1. D022 NbAl$_3$, As$_{\mathrm{Al}}$ (site 1 of 2), 1 in 27: SCAN+rVV10 (remark: doubtful: it includes the strain energy of another functional's geometry) ΔE$_{sub}$ 1.15 eV
2. TiNb$_3$S$_6$ (space group P6$_3$22), N$_{\mathrm{S}}$, 1 in 24: DFT (r2SCAN) (remark: doubtful: the run may have ended in a false, metastable or unconverged electronic or spin state) ΔE$_{sub}$ 0.54 eV
3. Ca$_2$Rh (space group Fm$\bar{3}$m), Pb$_{\mathrm{Rh}}$, 1 in 16: DFT (r2SCAN) ΔE$_{sub}$ -1.46 eV
4. Ta$_7$Cu$_6$ (space group R$\bar{3}$m), Zr$_{\mathrm{Ta}}$ (12-fold site), 1 in 28: r2SCAN+SOC (remark: doubtful: it includes the strain energy of another functional's geometry) ΔE$_{sub}$ 0.27 eV
5. 3R-CuAlO$_2$, Br$_{\mathrm{O}}$, 1 in 14: hybrid DFT (HSE06) (remark: doubtful: it includes the strain energy of another functional's geometry) ΔE$_{sub}$ 7.01 eV
6. Cr$_6$AlP (space group Pm$\bar{3}$), Cu$_{\mathrm{Cr}}$, 1 in 24: hybrid DFT (HSE06) ΔE$_{sub}$ 0.99 eV
7. KLaO$_2$ (space group P6$_3$/mmc), Sr$_{\mathrm{K}}$, 1 in 8: DFT (PBEsol) ΔE$_{sub}$ 0.16 eV
8. ordered Hf$_{0.5}$Ti$_{1.5}$CAs (space group P3m1), Ta$_{\mathrm{Ti}}$ (site 1 of 3), 1 in 12: hybrid DFT (HSE06) ΔE$_{sub}$ 0.23 eV
9. Mg$_3$Cd$_4$S$_6$Se (space group Cm), Au$_{\mathrm{Cd}}$ (site 1 of 4), 1 in 8: DFT (PBEsol) ΔE$_{sub}$ 2.14 eV
10. Sc$_2$ZrAlC (space group P4/mmm), P$_{\mathrm{C}}$, 1 in 6: MS1 (remark: doubtful: it includes the strain energy of another functional's geometry) ΔE$_{sub}$ 0.42 eV
11. Ta$_6$MnAl$_6$ (space group R$\bar{3}$m), Nb$_{\mathrm{Ta}}$ (14-fold site), 1 in 24: PET-OMat-S (machine-learned potential) (remark: not the ground state) ΔE$_{sub}$ -0.11 eV
12. U3Sb4 (space group I-43d), Ta substituting for U, 1 in 12: MS-PBEl (remark: doubtful: the cell isn't fully relaxed) ΔE$_{sub}$ 0.23 eV
13. Zr$_3$NiCu$_2$Al$_3$ (space group P31m), Ag$_{\mathrm{Cu}}$, 1 in 6: hybrid DFT (HSE06) ΔE$_{sub}$ 0.69 eV
14. In2Ga6As5Sb3 (space group P3m1), Sn substituting for Sb (next to 1 Ga and 3 In), 1 in 9: PET-MAD-S 1.6 (machine-learned potential) ΔE$_{sub}$ 0.72 eV
15. rhombohedral Al$_4$C$_3$, Cl$_{\mathrm{C}}$ (6-fold site), 1 in 21: r2SCAN+D3(BJ)-ATM ΔE$_{sub}$ 3.91 eV
16. Ba$_2$Hg (space group I4/mmm), Ga$_{\mathrm{Hg}}$, 1 in 9: rev-vdW-DF2 ΔE$_{sub}$ 0.25 eV
17. PdNb$_2$S$_6$ (space group C2/m), Te$_{\mathrm{S}}$ (site 2 of 3), 1 in 18: mBEEF (remark: doubtful: it includes the strain energy of another functional's geometry) ΔE$_{sub}$ 0.67 eV
18. rock-salt MgSe, Ir$_{\mathrm{Mg}}$, 1 in 16: DFT (r2SCAN) ΔE$_{sub}$ 4.63 eV
19. ordered Ga$_{0.5}$Al$_{1.5}$NP (space group P3m1), B$_{\mathrm{Ga}}$, 1 in 4: DFT (PBEsol) (remark: doubtful: the cell isn't fully relaxed) ΔE$_{sub}$ -0.47 eV
20. MnAl (space group Pm$\bar{3}$m), Mg$_{\mathrm{Al}}$, 1 in 16: PET-OMat-S (machine-learned potential) ΔE$_{sub}$ 1.34 eV
21. AlB2 (space group P6/mmm), Ti substituting for Al, 1 in 24: DFT (PBEsol) (remark: doubtful) ΔE$_{sub}$ -2.60 eV
22. GeBi$_2$Sb$_2$Te$_7$ (space group P$\bar{3}$m1), As$_{\mathrm{Te}}$ (next to 3 Sb), 1 in 21: TPSS (remark: doubtful: it includes the strain energy of another functional's geometry) ΔE$_{sub}$ 0.65 eV
23. SrCo$_3$Ge$_2$ (space group P6/mmm), Al$_{\mathrm{Ge}}$, 1 in 12: PET-OMat-S (machine-learned potential) ΔE$_{sub}$ 0.27 eV
24. Ag2CdSnSe4 (space group Pm), In substituting for Cd, 1 in 4: DFT (r2SCAN) ΔE$_{sub}$ -0.42 eV